aminated (001) surface of monoclinic HfO<sub>2</sub> with bridging NH<sub>2</sub> and OH densities of 3.8 and 3.8 nm⁻², respectively, reaction O-H* + SiMe3(NMe2) → O-SiMe3* + HNMe2 (SiMe3(NMe2) = (dimethylamino)trimethylsilane), 1.06 nm² periodic slab, gas held at 10 Pa; transition-state theory on optB88-vdW//r²SCAN+rVV10 (remark: r2SCAN+rVV10 missed its lab check on sticking probabilities; an approximate top, which may be no true saddle; the slab has a lower form; with estimated vibrations); decadic logarithm of the rate coefficient in s⁻¹ for reaction out of the adsorbed state at 250 °C -8.3